DFT results

Within r2SCAN, AlCo₃Si₅ in Imm2 is found to have an atomic volume of 12.9 Å3/atom.